When BaCu2TiS4 (I222) is calculated with N12 (remark: without LO-TO splitting), the maximum zone-center phonon frequency (no LO-TO splitting) is 415 cm-1.
When MnRh2Al4 (P4/mmm) is calculated with DFT-r2SCAN, the θD from the mean sound velocity is 438.3 K.